hydrogen-passivated Si0.5Ge0.5(100)-2×1 surface (one H on each dimer atom), surface Si atom (bonded to 3 Ge, and to Zr of the adsorbate; level with the adsorbate-free surface's top heavy atom) beside the adsorbed product of the step Si-H* + ZrCl4 → Si-ZrCl3* + HCl, surface coverage 0.82 nm⁻²
functional: r2SCAN on r2SCAN+rVV10 geometries
remark: one random arrangement of the alloy; the product may have lower forms
Bader charge on Si in the ground state: -0.08 e
Q_Bader of Si (final state, incl. core-hole charge): -0.81 e